First-principles data

formula & symmetry & system & method & remark & result \\
\hline
orthorhombic Sr$_{3}$SiO & Pnma & applied [010]–[001] shear of +2.25% & GGA-PBEsol & doubtful: the gap is so narrow that the bands may be inverted & electron effective mass m* 0.12 m_e \\
monoclinic Zr$_{4}$Fe$_{2}$Pt$_{2}$SbAs$_{3}$ & C2 & -3% equibiaxial strain in (100) & PET-MAD-S 1.6 (machine-learned potential) & - & strain energy 25.50 meV/atom; average in-plane stress (tensile positive) -7.473 GPa \\
stannite Cu$_{2}$HgSiTe$_{4}$ & - & under an applied pressure of 1 GPa & HSE06 hybrid DFT & - & calculated VBM–CBM gap 0.92 eV \\
tetragonal V$_{5}$WFe$_{4}$ & P4/mmm & - & PET-OMat-S (machine-learned potential) & - & average volume per atom 12.5 Å3/atom \\